When P substituting for S in CsAu3S2 (P-3m1) (1 in 12) is calculated with DFT-LDA (remark: doubtful: it includes the strain energy of another functional's geometry), the substitution energy E<sub>sub</sub> is 2.11 eV.

We ran DFT-LDA on P substituting for N in Ti3Ga2N (P4132) (1 in 4) (remark: doubtful: it includes the strain energy of another functional's geometry) and found that its substitution energy E<sub>sub</sub> is 2.49 eV.

We ran r2SCAN meta-GGA on Sn<sub>Al</sub> in Zr<sub>5</sub>AlPb<sub>2</sub> (C2/c, no. 15) (1 of 4 replaced) and found that its substitution energy E<sub>sub</sub> is -0.31 eV.

When Nb<sub>Sc</sub> (8-fold site) in Sc<sub>3</sub>Zn<sub>2</sub>In (P4/mmm, no. 123) (1 of 12 replaced) is calculated with PET-OMat-S (machine-learned potential), the substitution energy E<sub>sub</sub> is 1.11 eV.

When Ga substituting for Sn (site 2 of 2) in SnSi2Ge3 (Pmm2) (1 in 8) is calculated with AM05 (remark: doubtful: it includes the strain energy of another functional's geometry), the substitution energy E<sub>sub</sub> is -0.16 eV.

When Hf<sub>Zr</sub> in Zr<sub>2</sub>Zn<sub>3</sub>In<sub>3</sub> (Pmmm, no. 47) (1 of 8 replaced) is calculated with r2SCAN meta-GGA, the substitution energy E<sub>sub</sub> is 0.54 eV.

We ran vdW-DF2 on Fe<sub>Mn</sub> in MnIn<sub>2</sub>S<sub>2</sub>Se<sub>2</sub> (Cm, no. 8) (1 of 4 replaced) (remark: doubtful: it includes the strain energy of another functional's geometry) and found that its substitution energy E<sub>sub</sub> is 0.75 eV.

When Ga<sub>Si</sub> (site 2 of 2) in Hf<sub>3</sub>Si<sub>3</sub>N<sub>8</sub> (C2, no. 5) (1 of 6 replaced) is calculated with DFT (PBEsol), the substitution energy E<sub>sub</sub> is 2.08 eV.